DFT (PBEsol) gives germanium-site antimony in tetragonal germanium dioxide (1 out of 8) (remark: doubtful) a doped-site bond distance d_avg, averaged over the 6 nearest neighbours of 2.026 Å.